formula	space group	case	method	remark	result
CoCuTe4	P21/c	-	MACE-MPA-0 (machine-learned potential)	-	bulk modulus K 64 GPa
(100)-oriented orthorhombic CoNi2Si6 surface	Immm	film thickness 5.7 Å	DFT-PBEsol	-	specific surface energy 1.8 J/m^2
orthorhombic WAlSb	Fmm2	-	DFT-PBE	-	V/N 17 Å3/atom
monoclinic Ga2Al3As5	Cm	-	DFT-PBEsol	doubtful: it relaxed to a cell whose proportions differ from the given one's by over 8%	E_form -0.4 eV per atom
(0001)-oriented alpha-quartz germania surface	-	film thickness 9.6 Å	DFT-r2SCAN	-	E_vac − E_VBM 8.7 eV
Mg2Pt3O8	R-3m	(0001) surface, 9.7 Å film	DFT-PBEsol	-	electron affinity 5.4 eV
orthorhombic Hf2SiGeO8	Cmmm	-	MACE-MPA-0 (machine-learned potential)	-	E_form -2.9 eV per atom
rhombohedral perovskite BiAlO3	-	-	DFT-PBEsol	-	V/N 11 Å3/atom
AlH3	Pnnm	(010) surface, 3.7 Å film	PBEsol+D3(BJ)	-	E_vac − E_VBM 5.9 eV
cubic Ir3Pd	Pm-3m	-	DFT-PBE	-	DOS near EF (about ±0.4 eV) 1.485 states/eV per atom; highest Gamma-point phonon wavenumber of the calculated cell 207.7 cm^-1; unscreened plasma energy averaged over polarisation directions 8.033 eV; mean ρ0 × λ over crystal directions 3.737 10⁻¹⁶ Ω m²; alloy formation energy referenced to the Fm-3m phases of palladium and iridium 182.4 meV atom⁻¹; Voigt–Reuss–Hill shear modulus 141.2 GPa
rhombohedral In2CS	R3m	neutral V_{In} (4-fold site), 28-site supercell	DFT-PBE	doubtful: the moment doesn't fit the electron count, so bands are partly filled on this k-mesh	total magnetization of the cell 1.222 Bohr magnetons; largest local magnetic moment (spin contribution) 0.654 Bohr magnetons
trigonal NbSSe	P-3m1	Cl_{Se}, 1 out of 8	GFN1-xTB (tight binding)	-	DOS near EF (about ±0.4 eV) 0.896 states/eV per atom
trigonal Sc2Ge2S5	P-3m1	ultrathin sheet, 1 ML	rev-vdW-DF2	-	cleavage energy 0.3 J/m^2
(100)-oriented tetragonal lutetium nickel borocarbide surface	I4/mmm	film thickness 8.7 Å	DFT-PBE	-	DOS near EF (about ±0.2 eV) 0.571 states/eV per atom
(11-20)-oriented trigonal In4As3Sb surface	P3m1	film thickness 6.7 Å	PBE+D3(BJ)	-	calculated Eg^dir 0.956 eV
zinc blende tin carbide	F-43m	-	DFT-PBEsol	-	V/N 16 Å3/atom
rhombohedral KRbSn2O3	R-3m	-	SCAN	-	V/N 22 Å3/atom
CoNiSi4	R-3m	-	DFT-PBEsol	-	E_form -0.6 eV per atom
orthorhombic Cd2HgSTe2	Imm2	-	DFT-r2SCAN	-	V/N 32 Å3/atom
monoclinic ScCu3In2O6	C2/m	-	PBE+U	-	conduction-band effective mass 0.56 mₑ
triclinic GaAl5P3As3	P1	Se_{As} (site 2 of 3), 1 out of 6	DFT-PBE	-	energy of substitution 0.4 eV
(101)-oriented tetragonal Zr4AuP surface	P4/mcc	film thickness 6.2 Å	DFT-PBE	-	work function 2.9 eV
(110)-oriented tetragonal ScGaAl2P4 surface	P4/mmm	film thickness 10.3 Å	DFT (LDA)	-	DOS near EF (about ±0.2 eV) 0.328 states/eV per atom
HfZrO4	Pmmn	(010) surface, 7.2 Å film	DFT-PBE	-	⟨dNN⟩ 2.023 Å; film thickness (nucleus to nucleus) 5.735 Å; min. internuclear distance 2.006 Å